DFT results

| crystal | symmetry | functional | result |
|---|---|---|---|
| rhombohedral MgCo₄Ga₃ | R3̄m | DFT-PBEsol | density of states within about 0.2 eV of the Fermi level 0.338 states/eV per atom |
| rhombohedral AgCu₃Al₃ | R3m | MACE-MPA-0 (machine-learned potential) | volume 15 Å³ per atom |
| tetragonal MnAu₂ | I4/mmm | DFT-HSE06 | density of states within about 0.2 eV of the Fermi level 0.307 states/eV per atom; spin polarisation near the Fermi level -22.64 %; shear modulus (Hill average) 25.99 GPa; Young's modulus (Hill average) 72.55 GPa; elastic constant C11 118.8 GPa; elastic constant C12 115.4 GPa |
| cubic Fe₆PtNi | Fm3̄m | BEEF-vdW | calculated band gap 0.0 eV |